Simulation summary

Formula	Space group	System	Method	Remark	Result
zinc-blende GaAs	F-43m	F on As's site, charge +1, spin 1/2, about Cs symmetry, nucleus: As with 4 Ga at 2.45 to 2.48 Å, 2.48 Å from the atom with the most spin	r²SCAN on HSE06 geometries	this charge is never the stable one; the isotropic part lacks core polarization; in a test radical the isotropic part was over 25% off the all-electron value	isotropic ⁷⁵As hyperfine coupling a 66.5 MHz; axial ⁷⁵As hyperfine coupling b (A∥ = a + 2b) 11.2 MHz
amorphous In-Ga-Zn oxide (In:Ga:Zn = 1:4:1)	-	random atom, defect-free	HSE06 ΔSCF on r²SCAN geometries	not checked against measurements; a learned potential made the glass	core-level Ga 2p binding-energy shift (relative to its element's mean in the defect-free film, mean over 4 sites) -0.07 eV; core-level Ga 2p binding-energy shift (relative to its element's mean in the defect-free film, lowest of 4 sites) -0.27 eV; core-level Ga 2p binding-energy shift (relative to its element's mean in the defect-free film, highest of 4 sites) 0.02 eV; scatter (1σ) of the core-level Ga 2p binding-energy shift (over 4 sites) 0.13 eV; core-level In 3d binding-energy shift (relative to its element's mean in the defect-free film, mean over 4 sites) -0.15 eV; core-level In 3d binding-energy shift (relative to its element's mean in the defect-free film, lowest of 4 sites) -0.46 eV
neutral Y atom interacting with a neutral Bi atom in vacuum	-	lowest unrestricted SCF solution located	scalar-relativistic r²SCAN	-	net number of unpaired spins (0.8 Å apart) 2; net number of unpaired spins (0.9 Å apart) 2; net number of unpaired spins (1 Å apart) 2; net number of unpaired spins (1.1 Å apart) 2; net number of unpaired spins (1.2 Å apart) 2; net number of unpaired spins (1.3 Å apart) 2
gas-phase reaction SiF3N(CH3)2 → SiF3NCH3 + CH3	-	-	RPBE//PBE0-D3(BJ)	-	reaction enthalpy at 298 K 319.7 kJ/mol